CH3CH2CH2N(CH3)CH3 adsorbed on Al-terminated Ni2Al3(10-11) / rev-vdW-DF2 / closest N(ads)–Al(surf) contact 2.22 Å / r(C–C) within the adsorbate 1.53 Å / longest C-N bond length in the adsorbate 1.50 Å